Calculated properties

| crystal | symmetry | method | remark | result |
|---|---|---|---|---|
| Ba3Ga4 | Immm | r2SCAN meta-GGA | metallic, and in good metals electrons carry most of the heat | bulk over shear modulus 1.97; longitudinal sound speed 3.06 km/s; transverse sound speed 1.68 km/s; mean sound speed 1.87 km/s; Debye temperature 174 K; minimum lattice thermal conductivity 0.35 W/(m K) |
| K2YAcTe4 | P2/m | r2SCAN+rVV10 | - | electron effective mass 0.55 m_e |
| RbBa2ReO6 | P2_1/c | r2SCAN meta-GGA | - | quadrupole coupling size (Ba) 51.9 MHz; highest NQR line (Ba) 28.3 MHz; field gradient Vzz (Re) 1.96 ×10²¹ V/m²; field gradient's asymmetry (Re) 0.39; quadrupole coupling size (Re) 92.1 MHz; highest NQR line (Re) 26.9 MHz |
| Y3Rh2Sn3 | Cmcm | r2SCAN meta-GGA | - | volume 23 Å³/atom |
| CaPdZn2 | Cmcm | r2SCAN meta-GGA | - | elastic constant (C44) 19.1 GPa; elastic constant (C55) 28.3 GPa; elastic constant (C66) 19.2 GPa |
| Tl2(SH)Br | P21/m | r2SCAN+rVV10 | - | distance to the next valence band 0.13 eV |
| La7Y2 | P-31m | r2SCAN meta-GGA | metallic, and in good metals electrons carry most of the heat | bulk over shear modulus 1.38; longitudinal sound speed 2.91 km/s; transverse sound speed 1.76 km/s; mean sound speed 1.95 km/s; Debye temperature 173 K; minimum lattice thermal conductivity 0.32 W/(m K) |
| NiPdGaF6 | C2/c | r2SCAN+U | - | electron density of states mass 14 m_e; effective density of conduction states at 300 K 1.3e+21 per cm³; distance to the next conduction band of its spin 0.00 eV; hole density of states mass 26 m_e; effective density of valence states at 300 K 3.3e+21 per cm³; distance to the next valence band of its spin 0.00 eV |